* Ba2Pd3O5 (Cmmm): DFT (r2SCAN) volume 16.0 Å³/atom
* barium manganese fluoride BaMn2F6 (P-31m), parallel spins: hybrid DFT (HSE06) highest spin moment of any atom 4.641 μB
* CrSO4 (C2/c): mBEEF highest spin moment of any atom 3.774 μB
* cobalt palladium silicide CoPd5Si3 (I-4m2): HISS theoretical band gap Eg 0.00 eV
* manganese gallium vanadium selenide Mn3GaVSe8 (R3m), biaxial ε∥ = -1%, (0001) plane: DFT (PBEsol) (remark: doubtful) electronic density of states near the Fermi level (within about 0.4 eV) 0.453 states/eV per atom, electron spin polarization in an energy window around EF -35.30 %, highest spin moment of any atom 2.017 μB, strain energy per atom 1.763 meV per atom, average in-plane stress (tensile positive) -1.543 GPa
* Fe3CoNi12 (P4/mmm): MEAM (force field) shear modulus (VRH average) 93.31 GPa, polycrystalline Young's modulus (Hill) 240.0 GPa, single-crystal elastic constant C11 279.5 GPa, single-crystal elastic constant C12 140.8 GPa, single-crystal elastic constant C13 140.4 GPa, single-crystal elastic constant C33 281.0 GPa
* RhPdIn2 (Fm-3m): vdW-DF-cx (remark: doubtful: it includes the strain energy of another functional's geometry) formation enthalpy -0.46 eV per atom
* C4H5Br3O3 (P-1), at a pressure of 6 GPa: HSE06+BSE binding energy Eb of the lowest-energy direct exciton 1.121 eV, E_opt (first bright exciton) 3.596 eV, RI at 589 nm (incl. excitons) 2.051
* hafnium nickel gallium nitride Hf4NiGaN2 (P-6m2): PET-OMat-S (machine-learned potential) formation enthalpy -1.08 eV per atom
* MgGeO3 (P2_1/m), +3% [010] uniaxial strain, lateral dimensions fixed: r²SCAN+D3(BJ) mh* (harmonic average over directions) 3.756 m_0, strain energy per atom 9.396 meV per atom, uniaxial stress (+ tensile, − compressive) 8.688 GPa
* Ga5P3As2 (C2), biaxial ε∥ = -1%, (010) plane: DFT (PBEsol) volume 20.8 Å³/atom
* KUO3 (Pm-3m): LDA+U volume 15.9 Å³/atom
* potassium lead iodide K2PbI4 (Imma): DFT (LDA) (remark: doubtful: it includes the strain energy of another functional's geometry) formation enthalpy -1.32 eV per atom
* RuAl2 intermetallic (I4/mmm), biaxial ε∥ = -0.75%, (100) plane: SG4 volume 13.5 Å³/atom
* lithium calcium silver arsenide Li2CaAg2As2 (R-3m), under uniaxial strain of +1.5% in the [0001] direction: DFT (r2SCAN) electronic density of states near the Fermi level (within about 0.2 eV) 0.079 states/eV per atom, strain energy per atom 0.953 meV per atom, uniaxial stress (+ tensile, − compressive) 1.164 GPa
* Ti5Cu3Ga2 intermetallic (P3m1): rev-vdW-DF2 electronic density of states near the Fermi level (within about 0.2 eV) 0.816 states/eV per atom, electron spin polarization in an energy window around EF -1.67 %, highest spin moment of any atom 0.207 μB
* HgCr2O4 (I41/amd): hybrid DFT (HSE06) theoretical band gap Eg 2.83 eV
* CaFeNiSi2 (C2): DFT (LDA) (remark: doubtful: it includes the strain energy of another functional's geometry) E − E(I-4m2 ordering) 1.411 meV per atom
* Pt2In3 intermetallic (P-3m1), under uniaxial strain of -3% in the [0001] direction: vdW-DF-cx (remark: doubtful) strain energy per atom 7.753 meV per atom
* TiVMoGa4 intermetallic (I-4m2): LDA+SOC electronic density of states near the Fermi level (within about 0.2 eV) 0.634 states/eV per atom
* MgGeS3 (C2/c): DFT (r2SCAN) mass per unit volume 3.078 g/cc, average nearest-neighbor distance 2.266 Å, unit-cell parameter a 12.03 Å, unit cell dimension b 11.19 Å, cell parameter along the c axis 6.350 Å, interaxial angle β in the conventional cell 102.9 °
* LiCu2SbSe4 (I-42m): MACE-MPA-0 (machine-learned potential) single-crystal elastic constant C44 13.68 GPa, Poisson's ratio (Voigt–Reuss–Hill average) 0.350, longitudinal sound velocity vl (polycrystalline) 3.411 km/s, transverse elastic wave velocity in the polycrystal 1.638 km/s, Debye temperature from elastic constants 189.2 K
* Y2Si2O7 (Fd-3m), under uniaxial strain of +0.5% in the [110] direction: DFT (r2SCAN) theoretical band gap Eg 5.53 eV
* calcium nitride CaN6 (P2_1/m): DFT (PBEsol) mh* (harmonic average over directions) 3.168 m_0
* Cr2Cu5Ni intermetallic (I4/mmm), at the lattice parameters of Cr2Co5Ni: PBEsol+DMFT largest long-lived d-shell local moment in the paramagnetic state 3.933 μB, maximum short-time (τ = 0) d-shell moment 4.077 μB
* zirconium tantalum carbide Zr2Ta2C3 (C2/m), +3% shear, axes [001] and [010]: DFT (r2SCAN) average nearest-neighbor distance 2.196 Å, shortest center-to-vertex distance in the Ta coordination polyhedron 2.154 Å, longest Ta–X distance (X = first-shell neighbor) 2.204 Å
* FeCo4Pt (P6/mmm), +1.5% shear strain between [0001] and [11-20]: HISS theoretical band gap Eg 0.00 eV
* Sn3Se2Te4 (P-3m1): rVV10 formation enthalpy -0.16 eV per atom
* orthorhombic URe2, biaxial ε∥ = +2%, (001) plane: HSE12s electronic density of states near the Fermi level (within about 0.4 eV) 0.811 states/eV per atom
* CuAuSn8 intermetallic (C222), biaxial ε∥ = -0.8%, (010) plane: DFT (r2SCAN) strain energy per atom 1.103 meV per atom, average in-plane stress (tensile positive) -0.871 GPa
* Ni4AgCuAl2 intermetallic (R-3m): DFT (r2SCAN) (remark: doubtful: it includes the strain energy of another functional's geometry) formation enthalpy -0.26 eV per atom
* lead cadmium tin selenide Pb2Cd2SnSe5 (P-1), at a pressure of 4 GPa: revTPSS CBM effective mass 0.29 m_0